Computed values

amorphous In-Ga-Zn oxide (In:Ga:Zn = 4:2:3), O atom (neighbours Ga at 1.93 Å (which has 4 O), Zn at 1.94 Å (3 O), Zn at 2.00 Å (4 O), Zn at 2.16 Å (4 O); 2.61 Å from the defect) at an O vacancy (charge +2; the missing O was bonded to 2 In and 2 Zn; nearest metals Zn at 2.3 Å, In at 2.5 Å, Zn at 2.6 Å, In at 3.1 Å and In at 3.3 Å), 1 eV broadening, energy scale calibrated to ZnO's measured peak | r²SCAN with half a core hole (remark: not checked against measurements; a learned potential made the glass) | O K-edge absorption intensity at the top of peak 1 of 4 (as a cross section): 1.15 Mb | σ_abs at O K-edge peak 2 of 4: 1.04 Mb | O K-edge absorption cross section at the 3rd of 4 peaks: 0.73 Mb | absolute height of the 4th of 4 oxygen K-edge XAS peaks: 0.36 Mb
bare MgO(100), etch step Br2(g) → Br (on 1 Mg) + Br (on 1 O) (Br2 breaking its Br-Br bond), 1.41 nm² cell | r²SCAN+rVV10 (remark: not checked against measurements) | energy change on adsorption of the intact reactant (negative if bound): -0.89 eV
α-cristobalite SiO2(101) with 4.9 single silanols per nm², ordered monolayer of the silanetriol C12H12O3Si (O-H* + R-Si(OH)3 → O-Si(OH)2R* + H2O, R = biphenyl-4-yl) | r²SCAN+rVV10 on rev-vdW-DF2 geometries (remark: not checked against measurements; the silanes aren't cross-linked; a small difference, which magnifies errors; at one density or more, includes a rearrangement of the surface) | reaction energy per additional molecule as coverage goes from 2.45 to 4.90 nm⁻² (negative if favourable): -0.9 eV
H–Si(100)(2×1) with one Si–H bond per dimer atom, C atom (in C8H11O2Si; bonded to 3 H and O; one of 2 alike) of the adsorbed product of the step Si-H* + SiPh(OMe)3 → Si-SiPh(OMe)2* + MeOH, coverage 0.85 per nm² | r²SCAN ΔSCF on r²SCAN+rVV10 geometries (remark: its lab check passed, but had no case like this; the product may have lower forms) | C 1s binding energy (referenced to the vacuum level of the adsorbate-free surface, calibrated to one measured line): 291.19 eV
tetragonal MoSi2 (I4/mmm, no. 139), Na dissolved, rich limits set by the pure elements or spontaneous vacancies, ignoring other compounds | RPBE on r²SCAN geometries (remark: the same calculation in r2SCAN missed its lab check; may not be converged with the cell's size; this route is in doubt) | Q (V_Si mechanism, equilibrium, Mo-rich, from the most stable site): 2.43 eV | Q (V_Si mechanism, equilibrium, Si-rich, from the most stable site): 3.16 eV
rearranged hydroxyl-terminated (OH) hexagonal La2O3(0001) slab in which F atoms replace 7.5 OH groups per nm², 1.20 nm² cell | HSE06//r²SCAN+rVV10 | vacuum-level shift ΔE_vac from the unmodified surface, with the slab-interior potential as reference: 1.10 eV
aqueous [Ga(OH)(H2O)5]²⁺, octahedral, singlet | B3LYP-D4/C-PCM with no outer waters | O–H distance for the bond involving the most positive hydrogen atom: 0.974 Å | ZPVE: 364.4 kJ/mol | CN of Ga: 6
a single Au adatom on Cu(111) | transition-state theory on r²SCAN+rVV10 (remark: this method missed its lab check on barriers; only a scale, as the barrier is under 3 kT) | rate constant k_hop(25 °C) per path, easiest direction: 1e+11 s⁻¹ | rate constant k_hop(100 °C) per path, easiest direction: 1.6e+11 s⁻¹ | rate constant k_hop(250 °C) per path, easiest direction: 2.9e+11 s⁻¹ | rate constant k_hop(400 °C) per path, easiest direction: 3.9e+11 s⁻¹
amorphous In-Ga-Zn oxide (In:Ga:Zn = 1:3:2), O atom (bonded to 2 Ga and 1 Zn; 2.94 Å from the defect) at an O vacancy (charge +2; the missing O was bonded to 1 In, 1 Ga and 2 Zn; nearest metals In at 2.4 Å, Zn at 2.5 Å, Zn at 2.8 Å, Ga at 3.0 Å and Ga at 3.3 Å) | HSE06 on r²SCAN geometries (remark: such values missed their lab check; a learned potential made the glass) | oxygen-17 quadrupolar coupling C_Q: -5.47 MHz
zinc-blende GaAs (F-43m), Sb on Ga's site, charge +2, no free-carrier scattering, 1e20 defects/cm³ | PBEsol (partly with r²SCAN force constants) + T-matrix and Boltzmann transport (remark: the same calculation in r2SCAN missed its lab check on dopants that give free carriers; the change in the bonds probably reaches beyond the atoms calculated; from a small supercell, whose images affect the defect strongly) | average phonon-defect relaxation rate 1/τ at 0.5 THz, mass mismatch only: 0.0080 ns⁻¹ | average phonon-defect relaxation rate 1/τ at 1 THz, mass mismatch only: 0.20 ns⁻¹ | average phonon-defect relaxation rate 1/τ at 1.5 THz, mass mismatch only: 3.1 ns⁻¹ | average phonon-defect relaxation rate 1/τ at 2 THz, mass mismatch only: 18 ns⁻¹ | average phonon-defect relaxation rate 1/τ at 3 THz, mass mismatch only: 10 ns⁻¹ | average phonon-defect relaxation rate 1/τ at 4 THz, mass mismatch only: 3.4 ns⁻¹
reaction 16 TiAl(s) + TiCpCl3(g) → 8 TiAl2(s) + 3/2 TiCl2(s) + 5/2 TiH2(s) + 5 TiC(s) | RPBE//rev-vdW-DF2 (remark: this method missed its lab check, putting depositions too far uphill) | electronic energy change of the reaction, ΔE: -7.57 eV | Δ_rG at 200 °C, p_i = 1 bar for every gas: -6.26 eV | Δ_rG at 300 °C, p_i = 1 bar for every gas: -5.89 eV | Δ_rG at 400 °C, p_i = 1 bar for every gas: -5.53 eV
amorphous In-Ga mixed oxide with a molar In-to-Ga ratio of 1:1, Ga atom (bonded to 5 O; 3.61 Å from the defect) at interstitial H (charge -1; as H on metal; nearest metals Ga at 1.6 Å, Ga at 2.0 Å, Ga at 2.8 Å, In at 3.2 Å and In at 3.2 Å) | LAK on r²SCAN geometries (remark: such values missed their lab check; a learned potential made the glass; usually not the lowest form at this charge) | ⁷¹Ga C_Q: 15.8 MHz